LuLaF6 (P2/m, monoclinic) was studied in PET-MAD-S 1.6 (machine-learned potential), where its formation energy per atom equals -4.36 eV atom⁻¹.
MnCaS3 (P63mc, hexagonal) was studied in r²SCAN (remark: doubtful: it includes the strain energy of another functional's geometry), where its formation energy per atom equals -1.20 eV atom⁻¹.
Within GGA-PBE, PtRuMn6C2 (P4/mmm, tetragonal) (remark: doubtful: it includes the strain energy of another functional's geometry) is found to have a formation energy per atom of -0.08 eV atom⁻¹.
Within GGA-PBEsol, a freestanding sheet of GeGaSbTe4 (remark: doubtful: it includes the strain energy of another functional's geometry) is found to have a formation energy per atom of -0.09 eV atom⁻¹.